Computed values

Si₀.₅Ge₀.₅(001) 2×1, H-covered, strained to Si, −2.0%, reaction Si2H6(g) + H* → SiH3* + SiH4(g) (exchange with a surface group; the molecule's Si atom gives one of its own H atoms to the leaving group, and takes the surface's) at a surface Si atom, 2.36 nm² cell by transition-state theory on ωB97M-V//r2SCAN+rVV10 with a CCSD(T) cluster correction (remark: not checked against measurements; one random arrangement of the alloy) -> log10 of the gas-surface reaction rate in s⁻¹ per free site at a reactant gas pressure of 1 Torr and 400 °C -9.5, log10 of the gas-surface reaction rate in s⁻¹ per free site at a reactant gas pressure of 1 Torr and 600 °C -6.7, log10 of the gas-surface reaction rate in s⁻¹ per free site at a reactant gas pressure of 1 Torr and 800 °C -4.9, log10 of the gas-surface reaction rate in s⁻¹ per free site at a reactant gas pressure of 1 Torr and 1000 °C -3.6, log10 k (s⁻¹) for barrier crossing from the adsorbed state, 400 °C -2.2, log10 k (s⁻¹) for barrier crossing from the adsorbed state, 600 °C 1.2
the second transition state in the aqueous cleavage of the Si-N bond of Si(NH2)3-N(SiH3)2 (a cluster model of silicon nitride) by water (helped by NH4⁺), 3 further explicit waters, etchant at 1 mol/L, associative path; at this point: H transfer by B3LYP-D4/C-PCM -> silicon–nitrogen separation along the bond to the leaving group 1.776 Å, imaginary frequency magnitude 713 cm-1
an isolated pair of neutral Ni and Hg atoms, lowest electronic state found, relative to the separate atoms by scalar-relativistic Hartree-Fock (remark: not checked against measurements) -> V(r = 1.4 Å) 35.78 eV, V(r = 1.5 Å) 24.21 eV, V(r = 1.6 Å) 16.62 eV, V(r = 1.8 Å) 8.177 eV, V(r = 2 Å) 4.105 eV, V(r = 2.2 Å) 2.156 eV
gas-phase dissociation Al(C5Me5)Me⁺ → AlMe⁺ + C5Me5 by ωB97M-V//ωB97X-D3(BJ) (remark: not checked against measurements) -> fragmentation energy at 0 K 5.02 eV
ZnInGaO4 (R3m), Li on Ga's site by r2SCAN with HSE06 band edges -> upper limit of the stable charge-state range 1 e, lowest thermodynamically stable charge state -2 e
Y-doped wurtzite Al₀.₆₇Sc₀.₃₃N with Y on 16.7% of cation sites, (0001) film at -2% biaxial strain, one quasi-random Al24Sc16Y8N48 cell, single domain by DFT-LDA (remark: not checked against measurements) -> elastic constant C11 261 GPa, elastic constant C12 161 GPa, elastic constant C13 140 GPa, elastic constant C33 181 GPa, elastic constant C44 81 GPa
wurtzite-phase Al₀.₆₇Sc₀.₃₃N (0001) layer between two grounded V-terminated VN (111) contacts, 8 cation planes thick, ordered alloy with zigzag chains of the rarer cation, rock-salt VN strained to fit the film, abrupt single-domain model by r2SCAN+rVV10 (remark: not checked against measurements) -> mean out-of-plane polar cation–anion displacement δ_z in the bulk crystal 0.50 Å
surface reaction SiF₃I(a) → SiF₃(a) + I(a) on the Si termination of hexagonal MoSi₂(10-11) by harmonic transition-state theory on rev-vdW-DF2 (remark: this method missed its lab check on barriers) -> log10 of the forward rate constant in s⁻¹ at 200 °C 8.2, log10 of the forward rate constant in s⁻¹ at 300 °C 8.9, log10 of the forward rate constant in s⁻¹ at 400 °C 9.4, log10 of the reactive sticking coefficient at 300 °C -4.6
Mo(CO)6 adsorbed on Mo(321) by rev-vdW-DF2 (remark: this method missed its lab check on binding energies; some starts fell apart, so it may be short-lived) -> harmonic ΔG_ads at 200 °C, 10 Pa -3.91 eV, harmonic ΔG_ads at 300 °C, 10 Pa -3.58 eV, harmonic ΔG_ads at 400 °C, 10 Pa -3.25 eV
gas-phase ion-pair formation e⁻ + YH(OMe)2 → Y(OMe)2⁺ + H⁻ + e⁻ by CCSD(T)//ωB97X-D3(BJ) (remark: not checked against measurements) -> reaction threshold energy from thermochemistry at 0 K 7.71 eV
amorphous In-Ga-Zn oxide (In:Ga:Zn = 5:1:3), In atom (neighbours O at 2.03, 2.10, 2.25 and 2.26 Å; H at 1.85 Å; nearest metal Zn at 3.10 Å; 1.85 Å from the defect) at an O vacancy holding one H (charge +1; as H on metal; the missing O was bonded to 3 In and 1 Zn; nearest metals In at 1.9 Å, In at 2.5 Å, In at 2.5 Å, Zn at 2.6 Å and In at 3.3 Å) by LAK ΔSCF on r2SCAN geometries (remark: not checked against measurements; a learned potential made the glass; includes a lasting rearrangement of the glass; without the cell's charged background, about 0.2 eV higher per unit of positive charge) -> ΔBE(In 3d) relative to the In mean in the defect-free film 0.16 eV
AlN (wurtzite), Mg content 16.7% and Hf content 16.7% of cation sites, (0001) film at -1% biaxial strain, one quasi-random Al32Mg8Hf8N48 cell by r2SCAN meta-GGA (remark: the same calculation in r2SCAN+rVV10 missed its lab check) -> k_t² 12.9 %
bare (110) face of tungsten, hexamethyldisilazane adsorbed, 1.13 nm² cell by RPBE//r2SCAN+rVV10 (remark: not checked against measurements) -> E_ads of the molecule (negative = bound) 1.08 eV
indium gallium oxide (amorphous, 1 In per 5 Ga), O atom (bonded to 1 In and 2 Ga; 3.71 Å from the defect) at an O vacancy (charge 0; the missing O was bonded to 1 In and 3 Ga; nearest metals Ga at 1.3 Å, In at 2.2 Å, Ga at 2.4 Å, Ga at 3.0 Å and In at 3.5 Å) by HSE06 on r2SCAN geometries (remark: such values missed their lab check; a learned potential made the glass) -> ¹⁷O quadrupolar coupling constant C_Q 6.08 MHz
silicon, molybdenum interstitial (Moᵢ), charge +1, spin 1/2, about C3v symmetry, nucleus: Mo with 10 Si at 2.43 to 2.80 Å, part of the defect and with the most spin by HSE06 hybrid DFT (remark: transition-metal guests' couplings missed their lab check; sensitive to the k-mesh; rough, as it's sensitive to the k-mesh; the orbital term is left out, and may be large) -> ⁹⁵Mo HFC tensor principal component closest to zero 15.8 MHz, intermediate-magnitude principal value of the ⁹⁵Mo hyperfine tensor 48.6 MHz, ⁹⁵Mo hyperfine A-tensor eigenvalue with the largest absolute value 48.6 MHz, core contribution to the Fermi contact term of ⁹⁵Mo 7.94 MHz
free-standing (-111) slab of monoclinic (P21/c) HfO₂ with 5 cation layers, with 1 NH3 taken up on each face per 44 Å² cell by r2SCAN+rVV10 (remark: not checked against measurements) -> mean QTAIM charge of the cations in cation plane 1 from the surface (top and bottom averaged) 2.63 e, mean QTAIM charge of the cations in cation plane 2 from the surface (top and bottom averaged) 2.66 e, mean QTAIM charge of the cations in cation plane 3 from the surface (top and bottom averaged) 2.66 e
GaAs (F-43m) with Sn on 3.12% of the Ga sites (6.9×10²⁰ cm⁻³), periodic array of neutral dopants, at the undoped r2SCAN lattice, no spin-orbit coupling by r2SCAN meta-GGA (remark: not checked against measurements; the sampled k-points may miss some valleys) -> penetration of the Fermi level into the conduction band of the impurity-free host with as many electrons in a uniform positive background 0.744 eV
bare NiSi (010) substrate (Pnma axes, b < a, c), N atom (in C6H18N3Si; bonded to 2 C and Si; N-C 1.45 Å, N-Si 1.72 Å) of reacted SiH(NMe2)3 (split into C6H18N3Si (on Si) and H (on Ni)), coverage 0.89 per nm² by PBEsol ΔSCF on r2SCAN+rVV10 geometries (remark: its lab check passed, but had no case like this; the thin slab distorts; the surface is metastable, as it has a lower form; other products may be lower; the hole is probably overscreened in this small cell) -> binding energy of the N 1s photoemission line (zero at the Fermi level, calibrated using one measured line) 399.30 eV
a-SiO₂ slab with 4.1 surface OH per nm², (1-ethyl-1,4-cyclohexadiene)(ethylbenzene)ruthenium adsorbed on a full inhibitor layer of bis(dimethylamino)dimethylsilane (bound by SiMe2(NMe2)2 + H* → SiC4H12N* + C2H7N; 2.1 per nm²), less one molecule per cell,, 1.45 nm² cell by transition-state theory on HSE06-D3(BJ)//r2SCAN+rVV10 (remark: not checked against measurements; one patch of a glass that a learned potential made; the reference layer relaxed to a lower form; the slab has a lower form; with estimated vibrations) -> Arrhenius parameter E_a of molecular desorption at 250 °C 1.02 eV, log10[k_des,mol (s⁻¹)] at 150 °C 6.9, log10[k_des,mol (s⁻¹)] at 250 °C 9.2, log10[k_des,mol (s⁻¹)] at 350 °C 10.8
Ru/Si-terminated CsCl-type RuSi(110) with one Ru atom replaced by Cu at a depth of 0.2 Å by RPBE on rescaled rev-vdW-DF2 geometries (remark: the same calculation in rev-vdW-DF2 missed its lab check on pure metals) -> energy to replace one ruthenium atom with copper using the elemental solids as reservoirs 0.99 eV, segregation energy E_seg with respect to the same type of site at a depth of 4.2 Å (negative if this site is favoured) -1.18 eV
the gas-phase dissociative electron attachment e⁻ + MoO(OH)2 → Mo(OH)2 + O⁻ by PBE0-D3(BJ)//ωB97X-D3(BJ) (remark: not checked against measurements; a ground state's spin is unsure) -> reaction threshold energy from thermochemistry at 0 K 5.15 eV
interface-adjacent O vacancy for o-Hf₀.₅Zr₀.₅O₂(100) on a-SiO₂, 3.0 Å into the orthorhombic Hf0.5Zr0.5O2 from interface 1, at a site bonded to 2 Hf + 2 Zr by HSE06 hybrid DFT (remark: one site in one model; this method missed its lab check) -> isotropic 91Zr hyperfine parameter at the most spin-polarized atom in charge state -1 48.4 MHz
gas-phase reaction MoO₂Cl⁻ → MoO₂⁻ + Cl by ωB97M-V//ωB97X-D3(BJ) (remark: not checked against measurements; a ground state's spin is unsure) -> fragmentation energy at 0 K 5.01 eV
N vacancy near the interface of Si₃N₄ on the polar faces of GaN, 3.4 Å into the amorphous Si3N4 from interface 1, the Ga face, (0001), of GaN against Si3N4, at a site bonded to 3 Si, Fermi level at the VBM of GaN, against N2 molecules by HSE06 hybrid DFT (remark: one site in one model; not checked against measurements) -> formation energy for a defect charge of +1 2.74 eV, formation energy for a defect charge of 0 5.48 eV, formation energy for a defect charge of -1 8.61 eV
threefold-coordinated Ga with a dangling bond, bonded to two As and one O, near the interface of Al₂O₃ on the Ga-terminated GaAs(001) surface, 0.8 Å into the GaAs from interface 1, the upper cation-terminated (001) face of GaAs against Al2O3, total charge -1, reaction: Ga-H + H in a bond of the channel → bare Ga + H2 by r2SCAN meta-GGA (remark: one path at one site in one model; the H2 is bound to the site; an end point may not be fully relaxed; the path dips below its start; not checked against measurements) -> forward barrier height 1.00 eV, reaction energy, ΔE 0.86 eV
4H-silicon carbide, iron interstitial (Feᵢ), net spin 0 μB at charge +2 and 1 μB at charge +1, in a metastable form at charge +1 by DD-r2SCAN (remark: a lower electronic state was found; such values missed their lab check) -> PL FWHM (0 K, electron capture, initial charge +2) 0.40 eV, PL FWHM (0 K, hole capture, initial charge +1) 0.43 eV
SiO2 on Si3N4 (model 2), N dangling bond (backed by two Si) (charge -1; 5.1 Å into the amorphous Si3N4 from the interface; nearest its centre are N at 0.0 Å, Si at 1.6 Å and Si at 1.6 Å) in a stack by PBEsol on HSE06 geometries (remark: atoms' shifts narrowly missed their lab check; one small model of the interface) -> defect-induced ΔE_B(Si 2p) (initial state, one atom 3.5 Å from the defect center, lower of 2 distinct values there) -0.58 eV, initial-state Si 2p core-electron binding energy shift (ΔCEBE) induced by the defect on one atom lying 3.5 Å from its centre, the higher in value of 2 classes at that radius -0.52 eV, initial-state Si 2p BE with the defect minus that without it, for one atom 3.7 Å from the defect center -0.51 eV, initial-state Si 2p BE with the defect minus that without it, for one atom 3.8 Å from the defect center -0.47 eV
diffusion of the Co self-interstitial along the coincidence interface of B20 CoSi(001) with N-terminated TiN(111), matched at 6:15 surface cells, rotated by 0°, TiN strained by 1.5% and -2.4% by r2SCAN meta-GGA (remark: this method missed its lab check; an idealized interface; the host has moments that may be an artifact; not relaxed in its magnetic state; the interface was relaxed in a higher electronic state) -> defect segregation energy with respect to bulk CoSi (negative = bound) -4.55 eV
Fe–Hg pair (neutral atoms, isolated), lowest electronic state found, head-on collision, by centre-of-mass energy by scalar-relativistic ωB97M-V (remark: not checked against measurements) -> closest-approach distance at 1 eV 2.256 Å, closest-approach distance at 3 eV 1.998 Å, closest-approach distance at 10 eV 1.707 Å, closest-approach distance at 30 eV 1.434 Å, closest-approach distance at 100 eV 1.129 Å, closest-approach distance at 300 eV 0.880 Å
Cl–Y pair (neutral atoms, isolated), lowest electronic state found, the interaction energy over the bare nuclei's repulsion by scalar-relativistic r2SCAN (remark: not checked against measurements) -> Coulomb screening function at an internuclear distance of 0.2 Å 0.251, Coulomb screening function at an internuclear distance of 0.25 Å 0.192, Coulomb screening function at an internuclear distance of 0.3 Å 0.151, Coulomb screening function at an internuclear distance of 0.35 Å 0.122, Coulomb screening function at an internuclear distance of 0.4 Å 0.101, Coulomb screening function at an internuclear distance of 0.45 Å 0.0810
polar orthorhombic (Pca21) Hf₀.₅Zr₀.₅O₂ with Eu on 18.8% of the cation sites and compensating vacancies on 4.69% of the O sites, stress-free, one quasi-random Hf13Zr13Eu6O61 cell, single domain, axis 1 the long one and 3 along the polarization as counted from fluorite by r2SCAN+rVV10 (remark: not checked against measurements; the polar phase is strongly distorted; a more distorted form of the stress-free polar phase is lower) -> e33 -0.52 C/m2, e31 0.61 C/m2, e32 -0.41 C/m2, e15 0.11 C/m2, e24 0.64 C/m2
Cl on O's site in amorphous In-Ga-Zn oxide (In:Ga:Zn = 5:1:6), at an O site originally bonded to Ga at 1.82 Å, In at 2.13 Å, In at 2.19 Å by HSE06 (relaxed in HSE06) (remark: a learned potential made the glass; not checked against measurements; one site in one model) -> O-vacancy filling reaction energy vs. ½Cl₂ (q_empty = 0, q_filled = +1, E_F at CBM, favorable below zero) -2.00 eV, O-vacancy filling reaction energy vs. ½Cl₂ (q_empty = +2, q_filled = +1, E_F at CBM, favorable below zero) -1.14 eV